DFT results

r2SCAN gives aluminum tin oxide (Al2Sn2O7) in No. 227 a density of 6.10 g/cm³, an energy above competing phases of 294 meV/atom and a cohesive energy of 5.28 eV/atom.